First-principles data

Q: What does r2SCAN+rVV10 give for a silver interstitial defect in Hg3Te2Se [C2, #5] (remark: may include the filling of a band)?
A: The binding energy of one added Ag atom is -0.97 eV.

Q: What does r²SCAN give for a (103) slab of La3CoGa2 [P4/mmm, #123]?
A: The surface energy is 0.9 J/m².

Q: What does r2SCAN+U+rVV10 give for TiGe6NbMoF24 [P1]?
A: The volume is 14 Å³ per atom.

Task: estimate the r²SCAN result for NiPt2Sn3 [P63/mmc, #194].
Answer: bulk modulus 138 GPa